{"compound": "orthorhombic CuOs3O8", "space_group": "Cmmm", "method": "r2SCAN+U", "bulk modulus [GPa]": 239}
{"compound": "cubic BaSrMgWO6", "space_group": "F-43m", "method": "r2SCAN", "bulk modulus [GPa]": 140}
{"compound": "triclinic AcMnN2", "space_group": "P1", "method": "r2SCAN", "bulk modulus [GPa]": 119}
{"compound": "trigonal ZnFe2Mo2O10", "space_group": "P3m1", "method": "r2SCAN+U", "bulk modulus [GPa]": 100}